Simulation summary

r2SCAN+SOC gives the (001) surface of Ag2Te3 (space group Immm) (9.9 Å film) (remark: doubtful: it includes the strain energy of another functional's geometry) a surface energy per unit area of 0.1 J/m². r2SCAN predicts that a MoTa(010) slab (space group C2/m, No. 12) (6.8 Å film) has a work function φ of 4.8 eV. BEEF-vdW predicts that neutral Mn on the Fe site (site 4 of 4) in Co2Fe9Mn (space group P4/mmm, No. 123) (24-atom cell) has a DOS within ~0.4 eV of E_F of 1.002 states/eV per atom, a spin polarisation near the Fermi level of 9.17 %, a total magnetization of the cell of 56.18 μ_B and a highest spin magnetic moment among all atomic sites of 2.777 μ_B. PBEsol predicts that BiZn2Au10 (space group P-1, No. 2) has a lattice constant a of 5.408 Å, a length of lattice vector b of 6.922 Å and a lattice parameter c of 7.262 Å. r2SCAN gives Al substituting for Ni (site 3 of 3) in Co3Ni5 (space group Cmmm) (1 in 20) a DOS within ~0.4 eV of E_F of 0.938 states/eV per atom, a spin polarisation near the Fermi level of -70.05 %, a total magnetization of the cell of 34.48 μ_B and a highest spin magnetic moment among all atomic sites of 1.945 μ_B. PBEsol gives Yb2H2BrCl (space group P4mm, No. 99) a V/N of 17 Å3/atom. WC predicts that Ti replacing Al in sodalite-type Al6Ca4O13 (1 in 12) (remark: doubtful: it includes the strain energy of another functional's geometry) has a substitution energy E_sub of 1.4 eV. HSE06 gives Ge replacing Ga in langasite-type Ba3Ga3Si2TaO14 (1 in 6) a calculated maximum bandgap in the neighbourhood of the Fermi energy of 3.255 eV, a calculated E_LUMO − E_HOMO of 1.446 eV, a total magnetization of the cell of 1 μ_B and a highest spin magnetic moment among all atomic sites of 0.183 μ_B. PET-MAD-S 1.6 (machine-learned potential) predicts that a neutral vacancy on the Te sublattice (site 4 of 7) in Ge2Sb4STe7 (space group Cm, No. 8) (42-atom cell, from the pure elements) (remark: doubtful: it includes the strain energy of another functional's geometry) has an energy of formation of 1.4 eV. r2SCAN+rVV10 predicts that a neutral vacancy on the Ni sublattice (next to 6 Fe and 6 Ni) in Ni7Fe2 (space group P-31m, No. 162) (27-atom cell, Ni-rich) (remark: doubtful: it includes the strain energy of another functional's geometry) has an energy of formation of 1.9 eV. r2SCAN+D4 predicts that a neutral N vacancy (site 4 of 6) in Ga3AlN3As (space group Pm) (32-atom cell) has a DOS within ~0.4 eV of E_F of 0.100 states/eV per atom. r2SCAN+D3(BJ) gives Ru replacing vanadium in zircon-type VLuO4 (space group I41/amd, No. 141) (1 in 6) a total magnetization of the cell of 1 μ_B and a highest spin magnetic moment among all atomic sites of 0.531 μ_B. r2SCAN gives Ti replacing Al in 3R-AlCuO2 (1 in 16) (remark: doubtful: the run may have ended in a false, metastable or unconverged electronic or spin state) a ⟨d⟩ from the doped site to its 6 NNs of 2.021 Å. MACE-MPA-0+D3(BJ) (machine-learned potential) gives a neutral vacancy on the Al sublattice in AlBN2 (space group R3m, No. 160) (64-atom cell, from the pure elements) an energy of formation of 4.9 eV. r2SCAN+rVV10 predicts that a neutral vacancy on the F sublattice (11-fold site) in Pb4F7I (space group Cmcm, No. 63) (24-atom cell, from the pure elements) has an energy of formation of 5.3 eV. HSE12 gives a Ca8Sr4Ba(110) slab (space group C2/m, No. 12) (10.3 Å film) a work function φ of 2.7 eV.